r2SCAN+rVV10 gives the (11-20) surface of LuYO2(O2) (P3m1) (remark: perhaps lowered by a distortion) a surface energy of 1.30 J/m². r2SCAN+rVV10 predicts that the (2-1-12) surface of BaGeTeO6 (P312) has a surface energy of 1.00 J/m². r²SCAN gives a Na4IrO5(110) slab (#79) a surface energy of 0.56 J/m². r²SCAN predicts that the (11-21) surface of BaSi4O9 (P321) has a surface energy of 1.17 J/m².